rigid-ion Morse (force field) predicts that the (11-20) surface of MgZnO2 [P3m1] (9.9 Å film) has a surface energy σ of 1.3 J/m². PET-OMat-S (machine-learned potential) gives trigonal TiMoN₂(101̄0) surface [#164] (7.3 Å thick film) a surface energy σ of 1.7 J/m². CHGNet 0.3.0 (machine-learned potential) gives monoclinic Fe₄Co(100) surface [#12] (3.5 Å thick film) a surface energy σ of 1.7 J/m². r²SCAN gives tetragonal NbN(110) surface [#109] (9.3 Å thick film) a surface energy σ of 3.0 J/m². PET-OMat-S (machine-learned potential) gives orthorhombic NbW₂MoSi₈(010) surface [#65] (4.0 Å thick film) a surface energy σ of 2.2 J/m². GGA-PBEsol predicts that tetragonal NbP(110) surface [#109] (5.9 Å thick film) has a surface energy σ of 2.5 J/m². LDA predicts that chalcopyrite ZnGeP₂(110) surface [#122] (3.9 Å thick film) has a surface energy σ of 0.8 J/m². r2SCAN+D3(BJ) predicts that a (001)-oriented surface of anhydrite (CaSO₄) (7.0 Å thick film) (remark: doubtful: it includes the strain energy of another functional's geometry) has a surface energy σ of 0.6 J/m².